First-principles data

Compound, Space group, Case, Functional, Remark, Computed VBM–CBM gap [eV], experiment
ordered Ge0.5Si0.5, P21, -, HSE06, -, 1.00, "Ge0.5Si0.5 (alloy, amorphous): optical gap 1.43 eV (film, hydrogenated a-Si,Ge:H, about 50 at.% Ge, magnetron sputtered, Tauc plot)"
CeBi6O12, P1, -, r²SCANh, -, 2.28, -
Ru2HfSi, Fm-3m, -, HSE06, -, 0.85, -
Ni4TaNb3Sb4O24, P2, -, r²SCAN+U, -, 3.04, -
La4Sc3AlO12, P21/c, -, r2SCAN, -, 4.55, -
Li5Ni4GaTi2O12, C2, -, HSE06, -, 4.07, -
Sr3NdGe4O12, Im-3m, -, r²SCAN+rVV10, 4f levels left out, 0.00, -
sulvanite-type Cu3NbTe4, P-43m, -, HSE06, -, 1.65, -
LiAgSn2Si3As6, I222, -, r²SCAN+rVV10, -, 0.52, -
Al4GeSe3S, P1, -, r²SCAN+rVV10, -, 2.35, -
ZrSiO4, I41/amd, start: r²SCAN, GW (G0W0 from r²SCAN), -, 7.30, "band gap 6.5 eV (body-centred tetragonal, approximate experimental value)"
LiAlP2Se6, P-31c, -, HSE06+D3, -, 2.85, -